Simulation summary

Fm-3m YB₁₂(110)/Fm-3m SrO(100) interface, lattice match 2; r2SCAN+rVV10; shortest distance across 1.50 Å; interface dipole 2.35 eV
CdSe(000-1) with a TiN overlayer; DFT-r2SCAN; interface energy 1.40 J/m²
CoAl(110) on top of Ti-terminated Ti₃SiC₂(0001) (312 MAX type); r2SCAN+rVV10; work of separation 4.64 J/m²; work of adhesion (at most twice the metal's surface energy) 4.64 J/m²; spacing 2.32 Å
I-42d AgGaS₂(101) with a Fm-3m SrF₂(110) overlayer; r2SCAN+rVV10 with HSE06 band edges; valence offset (film less substrate) -3.44 eV; conduction offset (film less substrate) 3.36 eV
P6₃/mmc MoTe₂(0001) with a P6₃mc ZnO(10-10) overlayer; r2SCAN+rVV10 with HSE06 band edges; valence offset (film less substrate) -1.60 eV; conduction offset (film less substrate) -0.282 eV
CuBaSi₂BS₇ (P3₁, No. 144), (10-11)-oriented surface; DFT-r2SCAN; surface energy 0.4 J/m²
R-3m KPrO₂(0001) with a Fm-3m BaF₂(111) overlayer; r2SCAN+rVV10 with HSE06 band edges (remark: 4f levels left out); valence offset (film less substrate) -6.26 eV; conduction offset (film less substrate) -2.44 eV
Pnma SnSe(100)/I222 Ag₂BaSnSe₄(010) interface; r2SCAN+rVV10; work of separation 0.227 J/m²; shortest distance across 3.32 Å; interface dipole -0.0744 eV
P6₃/m Si₃N₄(10-10)/R-3m GeSb₂Te₄(0001) interface; r2SCAN+rVV10; work of separation 0.771 J/m²; shortest distance across 2.18 Å; interface dipole 1.94 eV
Fm-3m Pd(110) on P63mc BeO(11-20), fit 3; r2SCAN+rVV10; shortest distance across 2.19 Å; interface dipole 0.647 eV
ZrSe₂/MoSSe heterobilayer; r2SCAN+rVV10 with HSE06 band edges (remark: this method failed a lab check: barrier for holes); hole barrier from the lower sheet into the upper 0.356 eV
lanthanum nickel carbide (LaNiC₂) (Amm2, No. 38); DFT-r2SCAN; density 6.61 g/cm³; energy above competing phases -33 meV/atom; cohesive energy 6.30 eV/atom; states at Fermi level 0.51 per eV per atom
Ni(001) on top of Al₂O₃(100) (β-gallia structure); r2SCAN+rVV10 with HSE06 band edges; electron barrier 2.44 eV [experimental value: Ni on Al2O3 (amorphous): Schottky barrier for electrons 2.9 eV (film, ALD oxide, Ni/Al2O3/Ni diodes, Fowler-Nordheim tunnelling)]
HfSe₂ monolayer/PdBi₂ interface; r2SCAN+rVV10; unrelaxed work of separation 0.395 J/m²; spacing 3.32 Å; work function of the contact 3.77 eV; change of vacuum level on adding the sheet 1.14 eV
P4₂/mnm IrO₂(110)/P4₂/mnm GeO₂(100) interface; r2SCAN+rVV10 (remark: this method failed a lab check: work of separation); work of separation 1.11 J/m²
ZnBe3O4 (I-42m); PBE0; band gap by PBE0 7.11 eV